Calculated properties

| compound | space group | system | method | remark | result |
|---|---|---|---|---|---|
| Cu₄CrFeSn₂S₈ | #119 | - | MACE-MPA-0 (machine-learned potential) | - | shear modulus (VRH average) 15.64 GPa; VRH Young's modulus 43.28 GPa; highest Gamma-point phonon wavenumber of the calculated cell 293.1 cm⁻¹; Cu₂FeSnS₄–Cu₂CrSnS₄ mixing energy (P4̄2m endmembers as reference) 4.880 meV per atom; polycrystalline Poisson's ratio ν (Hill average) 0.384; polycrystalline longitudinal elastic wave velocity v_l 4.364 km/s |
| ScZrAl | #107 | (100) facet, 11.0 Å film | r²SCAN | - | work function 3.52 eV |
| CaY₂Ru | #123 | - | r²SCAN | - | electronic DOS in a window of about ±0.2 eV centered on the Fermi energy 0.651 states/eV per atom |
| Sr₂TeBr₂ | #164 | (112̄0) facet, 4.7 Å film | GGA-PBEsol | - | E_vac − E_CBM 2.30 eV |
| CaMg₂PBi | #156 | (112̄0) facet, 4.5 Å film | PET-OMAD-S+D3(BJ) (machine-learned potential) | - | specific surface energy 0.88 J m⁻² |
| MnPd₄ | #87 | (110) facet, 4.3 Å film | r²SCAN | not the ground state | work function 4.69 eV |
| SrMgCu2Ga2 | P-3m1 | (11-20) surface, 8.5 Å film | HSE12 | - | electronic DOS in a window of about ±0.2 eV centered on the Fermi energy 0.324 states/eV per atom |
| Sr₄HgPb₂ | #166 | (112̄0) facet, 8.5 Å film | GGA-PBEsol | doubtful: the gap is so narrow that the bands may be crossed or inverted | calculated minimum direct energy gap 0.081 eV |
| Na₆AsBi | #187 | (112̄0) facet, 7.9 Å film | HISS | - | calculated minimum direct energy gap 0.367 eV |
| Ba₂As₃P₃ | #8 | - | RPA@r²SCAN | - | BaP₃–BaAs₃ mixing energy (C2/m endmembers as reference) 30.45 meV per atom |
| In₄AlP₂Sb₃ | #1 | neutral H interstitial, 30-atom cell | HSE | - | calculated maximum gap around the Fermi energy 0.684 eV; calculated ε(lowest unoccupied) − ε(highest occupied) 0.000 eV |
| LuCu2O4 | I41/a | Hg substituting for Cu, 1 in 8 | BEEF-vdW | doubtful: it includes the strain energy of another functional's geometry | substitution energy E_sub 1.82 eV |
| AgPbI₃ | #36 | 2D sheet, 2 layers | r²SCAN+D3(BJ) | - | orientationally averaged effective hole mass (harmonic average) 1.294 m_0 |
| FeCoGaSi | #216 | (110) facet, 3.9 Å film | GGA-PBEsol | - | magnetic moment 0.53 μB per atom |
| Mg₂CuInSe₄ | #8 | neutral In-site vacancy, 32-atom cell | DFT-LDA | doubtful | total spin moment m_s of the cell 0.914 μ_B; maximum spin magnetic moment on a single atom 0.150 μ_B |
| ScPtGaAl | - | (110) film, about 12 Å thick (on the ordered crystal's own axes) | r²SCAN | - | electronic DOS in a window of about ±0.2 eV centered on the Fermi energy 0.496 states/eV per atom |
| SrCuBi | #187 | - | DFT-LDA | doubtful: it includes the strain energy of another functional's geometry | formation energy per atom -0.51 eV/atom |
| PdAuSb4 | P4/mmm | - | WC | - | electronic DOS in a window of about ±0.4 eV centered on the Fermi energy 0.374 states/eV per atom |
| ZrTi₅N | #8 | - | r²SCAN | - | V/N 16.3 Å³/atom |
| V₂Al₃ | #83 | (110) facet, 8.5 Å film | r²SCAN+rVV10 | - | electronic DOS in a window of about ±0.2 eV centered on the Fermi energy 0.634 states/eV per atom |
| L12 Ni₃Sn | - | - | MS-PBEl | - | electronic DOS in a window of about ±0.4 eV centered on the Fermi energy 0.733 states/eV per atom |
| GeO₂ | - | film, in (001) orientation,, about 10 Å thick | HSEsol | - | calculated minimum direct energy gap 3.740 eV |
| MnCo3Se4 | P-43m | Fe substituting for Mn, 1 in 4 | AM05 | - | electronic DOS in a window of about ±0.4 eV centered on the Fermi energy 0.927 states/eV per atom; spin polarization around the Fermi energy -6.31 %; maximum spin magnetic moment on a single atom 1.094 μ_B |
| laurionite-type BaHOI | - | Cs atom occupying a Ba lattice site, 12.5% Cs | r²SCAN | - | calculated maximum gap around the Fermi energy 4.615 eV; calculated ε(lowest unoccupied) − ε(highest occupied) 0.000 eV |
| Mg₆Y₂Zr | #191 | (101̄0) facet, 7.7 Å film | r²SCAN | - | electronic DOS in a window of about ±0.2 eV centered on the Fermi energy 1.120 states/eV per atom |
| ScOF | #62 | S atom occupying an O lattice site, 1 in 16 | HSE | - | lattice parameter a 7.401 Å; length of lattice vector b 3.436 Å; length of lattice vector c 5.454 Å; average distance from the dopant site to its 4 nearest neighbors 2.409 Å; atomic volume change ΔΩ/Ω_0 3.613 % |
| Zr₂Ta₃Ge₄ | #14 | - | GGA-PBEsol | - | electronic DOS in a window of about ±0.4 eV centered on the Fermi energy 0.364 states/eV per atom; shear modulus (VRH average) 102.9 GPa; VRH Young's modulus 258.6 GPa; polycrystalline Poisson's ratio ν (Hill average) 0.256; polycrystalline longitudinal elastic wave velocity v_l 5.348 km/s; polycrystalline transverse sound velocity 3.063 km/s |
| Al₂In₂NPAs₂ | #25 | - | revTPSS | - | electronic DOS in a window of about ±0.4 eV centered on the Fermi energy 0.064 states/eV per atom |
| LaInF₆ | #225 | Cl atom occupying a F lattice site, 1 in 24 | r²SCAN | doubtful: the cells may differ in a second way, such as a distortion that only some of them made, so their differences needn't come from the stated change | atomic volume change ΔΩ/Ω_0 -5.864 % |
| Nb2W2Ge3Si5 | Pmm2 | Bi substituting for Ge (site 2 of 3), 1 in 6 | rSCAN | doubtful: it includes the strain energy of another functional's geometry | substitution energy E_sub 2.47 eV |
| Ca₃RhZn₃ | #2 | Sr atom occupying a Ca lattice site (8-fold site), 1 in 12 | HISS | - | electronic DOS in a window of about ±0.4 eV centered on the Fermi energy 0.470 states/eV per atom |
| NiNbO4 | I41md | (110) surface, 9.3 Å film | HISS | doubtful: it includes the strain energy of another functional's geometry | specific surface energy 0.88 J m⁻² |